Calculated properties

Calculations on the etch step (*N)2(*NH)Si(OCH3) + HCl(g) → (*N)2(*NH)SiCl + CH3OH(g) (HCl replacing OCH3) on β-Si3N4(0001) with 6.0 NH2 and 6.0 NH per nm² (1.50 nm² cell) with r²SCAN+rVV10 (remark: the saddle may be that of another motion) yield a Si-Cl distance at the transition state (a bond that the reaction forms) of 3.24 Å, a O-H distance at the transition state (a bond that the reaction forms) of 1.00 Å, a Cl-H distance at the transition state (a bond that the reaction breaks) of 1.92 Å and a Si-O distance at the transition state (a bond that the reaction breaks) of 3.07 Å.